## bcc iron (Im3̄m), (111) surface, 8.9 Å film
AM05 results
remark: doubtful: it includes the strain energy of another functional's geometry
γ_surf: 3.49 J/m²
experiment: Fe (bcc, Im-3m): mean surface energy = 2.1 J/m²

## MgCdZnO3 (Cm), neutral Mg vacancy, under +1% of biaxial strain in the (11-20) plane, 24-atom cell, from the pure elements
DFT-LDA results
remark: doubtful: it includes the strain energy of another functional's geometry
defect formation energy: 7.49 eV

## tin dioxide (SnO₂), (110) thin film, about 7 Å thick
TPSS results
CBM depth below vacuum: 5.16 eV

## Ni6GaSi (P4/mmm), Pt substituting for Ni (next to 8 Ni and 4 Si), 8.33% Pt
RPBE results
remark: doubtful
N(E) within ~0.4 eV of EF: 0.702 states/eV per atom
degree of spin polarisation around EF: -25.31 %

## fluorite-type Al₂Cu, (110) surface, 10.1 Å film
DFT-LDA results
N(E) within ~0.2 eV of EF: 0.330 states/eV per atom

## ordered LiZnP₀.₅As₀.₅ (R3m), C at the P position, under +1.2% of biaxial strain in the (0001) plane ({111} on the underlying cubic axes), 1 in 4
DFT (PBE) results
energy of substitution: 3.72 eV

## ordered AlP₀.₂₅As₀.₅Sb₀.₂₅ (Pmm2), neutral missing P atom, 32-atom cell, from the pure elements
DFT (PBEsol) results
defect formation energy: 3.87 eV

## YSc2InN4 (I-4m2), (100) surface, 9.2 Å film
DFT (PBEsol) results
mean nearest-neighbor separation: 2.207 Å
separation of the film's two opposite outermost atomic planes: 7.141 Å
shortest interatomic distance: 2.134 Å

## HgZn₅SeTe₅ (P3m1), Li at the Zn position (site 2 of 5), 1 in 15
DFT (PBEsol) results
remark: doubtful
energy of substitution: -0.87 eV

## ordered Hf₀.₈Zr₀.₂Se₂ (C2/m), free-standing 2D crystal, 1 layer
PBE+D3(BJ) results
cleavage energy Ecl: 0.43 J/m²

## TiCrC2 (R-3m), (11-20) surface, 7.3 Å film
MACE-MPA-0 (machine-learned potential) results
γ_surf: 2.71 J/m²

## La₂NiO₄ (Fmmm)
PBE+U results
remark: doubtful: the cell isn't fully relaxed
total magnetic moment per atom: 0.13 Bohr magnetons per atom